compound, space group, theory, result
orthorhombic ScTaO4, Cmmm, SevenNet-l3i5 (machine-learned potential), shear modulus (VRH average) 87.78 GPa; Hill-averaged Young's modulus 228.8 GPa
monoclinic Co2PtNiSi4, Pm, MACE-MPA-0 (machine-learned potential), shear modulus (VRH average) 83.43 GPa; Hill-averaged Young's modulus 217.4 GPa
rhombohedral CuTaO3, R-3c, MACE-MPA-0 (machine-learned potential), shear modulus (VRH average) 71.90 GPa; Hill-averaged Young's modulus 193.2 GPa; second-order elastic constant C11 328.3 GPa; second-order elastic constant C12 165.2 GPa; second-order elastic constant C13 154.9 GPa; second-order elastic constant C33 259.2 GPa
tetragonal ordered W0.75Mo0.25S3, P4/mmm, PET-MAD-S 1.6 (machine-learned potential), shear modulus (VRH average) 33.52 GPa; Hill-averaged Young's modulus 91.70 GPa; second-order elastic constant C11 240.3 GPa; second-order elastic constant C12 52.88 GPa; second-order elastic constant C13 54.08 GPa; second-order elastic constant C33 239.5 GPa